{"formula": "wurtzite GaN", "sg": "P63mc", "case": "Cd on Ga's site next to interstitial Li, in its lowest form at each charge", "xc": "HSE06", "remark": "it may have changed its form; not checked against measurements", "Fermi level above EV at which the stable charge state changes between +1 and 0, with +2% biaxial strain in the (001) plane [eV]": 0.059}